Compound & System & Method & Remark & Isotropic ⁹¹Zr HFCC [MHz] \\
\hline
monoclinic zirconia & $\mathrm{Zr_{i}}$, charge +3, spin 1/2, about C1 symmetry, nucleus: Zr with 7 O at 2.01 to 2.36 Å and 1 Zr at 2.57 Å, 2.57 Å from the atom with the most spin & DD-PBE0 on HSE06 geometries & hardly checked against measurements for such a metal; much of the isotropic part may be the PAW potential's error; the isotropic part is numerically unsure by about 3 MHz; the orbital term is left out, and may be large; the isotropic part lacks core polarization & 32.0 \\